Co₂Fe₃Ir in Cmmm, orthorhombic was studied in r2SCAN with spin–orbit coupling, where its magnetic anisotropy constant equals 1.55 MJ/m³, its magnetic anisotropy energy equals 0.14 meV per magnetic atom, its magnetic anisotropy field equals 1.8 T, its magnetic hardness parameter equals 0.63, its bound on the energy product equals 976 kJ/m³ and its spin magnetisation equals 2.22 T.